Simulation summary

| Compound | Space group | System | Method | Result |
|---|---|---|---|---|
| Ag3CuAl2(110) surface | P4mm | slab thickness = 8.6 Å | r²SCAN | mean distance to the nearest neighbour 2.632 Å; distance between the film's outermost nuclei 6.413 Å; shortest distance between two atoms 2.424 Å |
| Pb6SnSe4Te3 | Cm | neutral Se-on-Pb antisite (site 4 of 6), 42-atom cell | r²SCAN | net spin moment of the cell 2 μB; largest spin moment on one atom 0.603 μB |